DFT results

alpha-AlF3 (R-3c), strontium substituting for aluminum by HSE06 hybrid DFT (remark: this charge state isn't settled) -> distance from the Sr atom to its nearest neighbour, F (charge -1) 2.23 Å, displacement of the Sr atom from the lattice site (charge -1) 0.02 Å